{"formula": "BaO3", "sg": "#41", "xc": "r2SCAN", "electronic dielectric constant": 2.98, "frequency of the lowest Γ-point optical mode [cm^-1]": 43, "top of the phonon spectrum at Γ with the LO–TO correction applied [cm^-1]": 916, "average polar-mode frequency ⟨ω⟩ [cm^-1]": 68}